Cs3VO4 (space group Pnma)
functional: DFT (r2SCAN)
distance to the convex hull: 0.0 meV/atom
atomization energy per atom: 4.62 eV atom⁻¹
ρ: 4.60 g cm⁻³